Calculated properties

According to r2SCAN+rVV10, MoSi$_{2}$(101) grown on Ba$_{2}$ZnO$_{3}$(001) has a shortest distance across the interface of 1.68 Å and an interfacial dipole energy of 2.80 eV.
According to r2SCAN+rVV10, VB(111) grown on KBrO$_{3}$(11-20) has a shortest distance across the interface of 1.40 Å and an interfacial dipole energy of 0.65 eV.
At the r2SCAN+rVV10 level, I41/amd YSi2(103) on Cm ScAl3N4(010) [wurtzite (11-20)] shows a shortest distance across the interface of 1.79 Å and an interfacial dipole energy of 1.57 eV.
According to r2SCAN+rVV10, CuTe(001) grown on 4H SiC(10-10) has a shortest distance across the interface of 2.24 Å and an interfacial dipole energy of -0.19 eV.
According to r2SCAN+rVV10, C2/m Nb6C5(11-1) on F-43m InP(110) has a shortest distance across the interface of 2.49 Å and an interfacial dipole energy of -1.10 eV.
At the r2SCAN+rVV10 level, RuB$_{2}$(110) grown on Cu$_{3}$TaSe$_{4}$(110) shows a shortest distance across the interface of 2.03 Å and an interfacial dipole energy of 1.33 eV.
According to r2SCAN+rVV10, Fd-3m C(111) on P63/mmc BaAgP(0001) has a shortest distance across the interface of 2.64 Å.
At the r2SCAN+rVV10 level, CoAl(110) grown on Si(110) shows a shortest distance across the interface of 2.20 Å and an interfacial dipole energy of 0.05 eV.
According to r2SCAN+rVV10, I41/amd Sn(100) on F-43m InP(110) has a shortest distance across the interface of 2.64 Å and an interfacial dipole energy of -0.63 eV.
At the r2SCAN+rVV10 level, FeAl$_{6}$(001) grown on AlNbO$_{4}$(001) shows a shortest distance across the interface of 1.80 Å and an interfacial dipole energy of 0.93 eV.
According to r2SCAN+rVV10, NbAs$_{2}$(001) grown on ZnGeAs$_{2}$(110) has a shortest distance across the interface of 2.43 Å and an interfacial dipole energy of -1.17 eV.
At the r2SCAN+rVV10 level, Fm-3m Cu(110) on R-3m Bi2Se3(0001) shows a shortest distance across the interface of 2.33 Å and an interfacial dipole energy of -0.12 eV.
At the r2SCAN+rVV10 level, tetragonal BaTiO$_{3}$(100) grown on CuInTe$_{2}$(001) shows a shortest distance across the interface of 2.17 Å.
According to r2SCAN+rVV10, NiSi(001) grown on SrTiO$_{3}$(100) has a shortest distance across the interface of 1.70 Å and an interfacial dipole energy of 0.40 eV.
At the r2SCAN+rVV10 level, Zr(0001) grown on NaBiO$_{3}$(0001) shows a shortest distance across the interface of 2.21 Å and an interfacial dipole energy of 0.95 eV.
At the r2SCAN+rVV10 level, Fm-3m Rh(100) on Pnma SrZrO3(010) shows a shortest distance across the interface of 2.08 Å and an interfacial dipole energy of 1.39 eV.
At the r2SCAN+rVV10 level, TaO$_{2}$(100) grown on Si$_{2}$CN$_{4}$(100) shows a shortest distance across the interface of 1.67 Å and an interfacial dipole energy of -0.49 eV.
At the r2SCAN+rVV10 level, Ti$_{2}$AlN(0001) grown on La$_{4}$Ti$_{3}$O$_{12}$(01-12) shows a shortest distance across the interface of 1.96 Å and an interfacial dipole energy of 3.53 eV.
At the r2SCAN+rVV10 level, Pm-3m SrMg(110) on P2/c InNbO4(110) shows a shortest distance across the interface of 1.98 Å and an interfacial dipole energy of -0.67 eV.
At the r2SCAN+rVV10 level, F-43m NiMnSb(110) on P-43m Cu3NbSe4(110) shows a shortest distance across the interface of 2.32 Å and an interfacial dipole energy of -1.17 eV.
According to r2SCAN+rVV10, MoSi$_{2}$(101) grown on AgCd$_{2}$GaS$_{4}$(010) has a shortest distance across the interface of 2.18 Å and an interfacial dipole energy of 0.15 eV.
At the r2SCAN+rVV10 level, Ccce AuSn4(010) on P42/m PdS(001) shows a shortest distance across the interface of 2.51 Å and an interfacial dipole energy of -0.95 eV.
According to r2SCAN+rVV10, Pd$_{2}$B(010) grown on ZnGeAs$_{2}$(110) has a shortest distance across the interface of 2.09 Å and an interfacial dipole energy of -0.11 eV.
According to r2SCAN+rVV10, VN(100) grown on cubic CdSe(100) has a shortest distance across the interface of 2.38 Å and an interfacial dipole energy of -0.57 eV.
At the r2SCAN+rVV10 level, Pnma Ni2Si(001) on R-3 BaSnF6(01-12) shows a shortest distance across the interface of 2.10 Å and an interfacial dipole energy of 0.39 eV.
According to r2SCAN+rVV10, AlB2-type YSi$_{2}$(10-10) grown on ZnAl$_{2}$Se$_{4}$(001) has a shortest distance across the interface of 2.46 Å and an interfacial dipole energy of -1.10 eV.
According to r2SCAN+rVV10, R-3m Y2C(10-14) on Pnna GeAsSe(001) has a shortest distance across the interface of 2.74 Å and an interfacial dipole energy of -2.43 eV.
According to r2SCAN+rVV10, Pd$_{3}$Sn(111) grown on Li$_{2}$O(111) has a shortest distance across the interface of 2.70 Å and an interfacial dipole energy of 1.57 eV.
According to r2SCAN+rVV10, I4/m Zr5Te4(110) on P-3m1 Rb2PtC2(10-10) has a shortest distance across the interface of 2.74 Å and an interfacial dipole energy of 2.23 eV.
According to r2SCAN+rVV10, Sb(0001) grown on GaP(110) has a shortest distance across the interface of 2.85 Å and an interfacial dipole energy of -0.35 eV.
According to r2SCAN+rVV10, Zr$_{2}$InN(0001) grown on AlGa$_{3}$N$_{4}$(010) [wurtzite (11-20)] has a shortest distance across the interface of 2.30 Å and an interfacial dipole energy of 0.74 eV.
At the r2SCAN+rVV10 level, CoPt(101) grown on KO(110) shows a shortest distance across the interface of 1.92 Å and an interfacial dipole energy of 3.47 eV.